DFT results

Q: What does rev-vdW-DF2 with HSE06 band edges give for Pb on the Mg site (Pb_Mg) in normal spinel MgAl2O4 (atoms exchanged with reservoirs of the pure elements) (remark: not checked against measurements)?
A: The defect formation energy at mid-gap is 6.65 eV and the q minimizing the formation energy E_f(q) at EF = Eg/2 above the VBM is 0.00 e.

Q: What does HSE06 hybrid DFT give for Y on the Zn site (Y_Zn) in tetragonal ordered Mg0.5Zn0.5Se (space group P-4m2, #115) (chemically ordered alloy, elemental reservoirs (Δμi = 0 for all species)) (remark: a hybrid suits this metal reservoir poorly; not checked against measurements)?
A: The defect formation energy at mid-gap is -2.02 eV, the q minimizing the formation energy E_f(q) at EF = Eg/2 above the VBM is 1 e and the charge-state +1 formation energy (EF at the VB maximum) is -3.50 eV.